DFT (PBE) gives the (10-10) surface of wurtzite CdS [P63mc] (10.7 Å film) (remark: doubtful: it includes the strain energy of another functional's geometry) a surface energy of 0.32 J/m2.